DFT results

## FePt8 [I4/mmm]
r²SCAN results
nearest neighbours (Pt–Pt): 2.70 Å
nearest neighbours (Fe–Pt): 2.73 Å

## AgCoY4 [No. 216]
r²SCAN results
nearest neighbours (Y–Co): 2.73 Å
nearest neighbours (Ag–Ag): 3.02 Å
nearest neighbours (Y–Ag): 3.21 Å

## PtCu2Br6 [No. 148]
r2SCAN+rVV10 results
nearest neighbours (Cu–Br): 2.34 Å
nearest neighbours (Pt–Br): 2.51 Å

## BiSnSc4N [No. 63]
r²SCAN results
nearest neighbours (Sc–N): 2.19 Å
nearest neighbours (Sc–Sn): 3.02 Å
nearest neighbours (Sc–Bi): 3.03 Å

## Fe2Ge3O8 [No. 12]
r2SCAN+U results
nearest neighbours (Ge–O): 1.86 Å
nearest neighbours (Fe–O): 1.98 Å

## Ga4Co3 [No. 166]
r²SCAN results
nearest neighbours (Co–Ga): 2.40 Å

## CrGa2InS6 [No. 15]
r²SCAN results
nearest neighbours (Ga–S): 2.25 Å
nearest neighbours (Cr–S): 2.42 Å
nearest neighbours (In–S): 2.58 Å

## AgAuSe4 [P21/m]
r2SCAN+rVV10 results
nearest neighbours (Se–Se): 2.40 Å
nearest neighbours (Au–Se): 2.49 Å
nearest neighbours (Ag–Se): 2.59 Å

## La6SnS4 [Cmcm]
r2SCAN+rVV10 results
nearest neighbours (La–S): 2.86 Å
nearest neighbours (La–Sn): 3.21 Å

## GaSr2 [No. 12]
r²SCAN results
nearest neighbours (Ga–Ga): 2.62 Å
nearest neighbours (Sr–Ga): 3.33 Å

## SrNi2Ti2O7 [Fmm2]
r2SCAN+U results
nearest neighbours (Ti–O): 1.86 Å
nearest neighbours (Ni–O): 2.02 Å
nearest neighbours (Sr–O): 2.64 Å

## LuKCs2F6 [No. 87]
r²SCAN results
nearest neighbours (Lu–F): 2.13 Å
nearest neighbours (K–F): 2.57 Å
nearest neighbours (Cs–F): 3.16 Å

## InTlRh2Li4 [No. 115]
r²SCAN results
nearest neighbours (Li–Rh): 2.70 Å
nearest neighbours (Rh–In): 2.70 Å
nearest neighbours (Li–Li): 2.73 Å
nearest neighbours (Li–Tl): 2.73 Å

## PaY2K2Se6 [No. 12]
r2SCAN+rVV10 results
nearest neighbours (Pa–Se): 2.87 Å
nearest neighbours (Y–Se): 2.87 Å
nearest neighbours (K–Se): 3.29 Å

## Cu4ScY2Si4 [No. 71]
r²SCAN results
nearest neighbours (Cu–Si): 2.40 Å
nearest neighbours (Sc–Si): 2.85 Å
nearest neighbours (Y–Cu): 2.90 Å

## Bi2Li2KRb3 [No. 156]
r2SCAN+rVV10 results
nearest neighbours (Li–Bi): 3.14 Å
nearest neighbours (K–Li): 3.62 Å
nearest neighbours (Rb–Bi): 3.70 Å
nearest neighbours (Rb–Li): 3.70 Å

## Zr5Si4 [P41212]
r²SCAN results
nearest neighbours (Si–Si): 2.49 Å
nearest neighbours (Zr–Si): 2.64 Å

## Pd2Ni2Ti2HfAs4 [No. 6]
r²SCAN results
nearest neighbours (Ni–As): 2.40 Å
nearest neighbours (Pd–As): 2.43 Å
nearest neighbours (Ti–As): 2.51 Å
nearest neighbours (Hf–As): 2.66 Å

## Hf2P [Pnnm]
r²SCAN results
nearest neighbours (Hf–P): 2.59 Å

## In2MgSc9 [No. 123]
r²SCAN results
nearest neighbours (Sc–In): 3.19 Å
nearest neighbours (Sc–Sc): 3.19 Å
nearest neighbours (Sc–Mg): 3.21 Å

## Ti2Hf [No. 189]
r²SCAN results
nearest neighbours (Ti–Ti): 2.88 Å
nearest neighbours (Hf–Ti): 2.98 Å

## Zr2Te3Se [No. 164]
r2SCAN+rVV10 results
nearest neighbours (Zr–Se): 2.71 Å
nearest neighbours (Zr–Te): 2.90 Å

## scandium trialuminide (ScAl3) [No. 194]
r²SCAN results
nearest neighbours (Al–Al): 2.76 Å
nearest neighbours (Sc–Al): 2.93 Å

## MnAg2Cl6 [No. 14]
r2SCAN+U results
nearest neighbours (Mn–Cl): 2.31 Å
nearest neighbours (Ag–Cl): 2.52 Å

## MnNbTi3 [No. 12]
r²SCAN results
nearest neighbours (Ti–Mn): 2.49 Å
nearest neighbours (Ti–Nb): 2.85 Å

## Mg6PdBi3 [P21/m]
r2SCAN+rVV10 results
nearest neighbours (Mg–Pd): 2.62 Å
nearest neighbours (Mg–Bi): 2.86 Å

## Mg3Au4In4 [Immm]
r²SCAN results
nearest neighbours (Au–In): 2.78 Å
nearest neighbours (Mg–Au): 2.85 Å

## FeLuB4 [No. 55]
r²SCAN results
nearest neighbours (B–B): 1.70 Å
nearest neighbours (Fe–B): 2.20 Å
nearest neighbours (Lu–B): 2.53 Å

## Rh4Ni3Ge [No. 139]
r²SCAN results
nearest neighbours (Ni–Rh): 2.54 Å
nearest neighbours (Rh–Ge): 2.54 Å

## Pm2Br5 [No. 11]
r2SCAN+rVV10 results
nearest neighbours (Pm–Br): 2.92 Å

## calcium zirconate (CaZrO3) [No. 99]
r²SCAN results
nearest neighbours (Zr–O): 1.96 Å
nearest neighbours (Ca–O): 2.41 Å

## ZrHfCO [No. 160]
r²SCAN results
nearest neighbours (Hf–C): 2.22 Å
nearest neighbours (Zr–C): 2.28 Å
nearest neighbours (Hf–O): 2.36 Å